1. ferroelectric orthorhombic hafnium(IV) oxide, nitrogen-zirconium pair (NO–ZrHf), charge state +3, 3-fold coordinated O site, C1 symmetry: r2SCAN ⟨d(N–O)⟩ over 2 O neighbors of the defect N 1.453 Å, total spin moment m_spin 0 μB